When a Ga vacancy with added 2 H near the interface of Al$_{2}$O$_{3}$ on GaN(0001) (in the GaN, 0.8 Å away from interface 1 with Al$_{2}$O$_{3}$, gallium face (0001)) is calculated with hybrid DFT (HSE06) (remark: one site in one model; the defect moves or rebonds away from this site; includes a wider rearrangement of the stack; not checked against measurements), the binding energy (positive if bound) relative to 2 separate atoms of interstitial H 5.1 Å into the GaN (Fermi level at the VBM of GaN) is 2.04 eV and the binding energy (positive if bound) relative to 2 separate atoms of interstitial H 5.1 Å into the GaN (Fermi level at mid-gap of GaN) is 6.67 eV.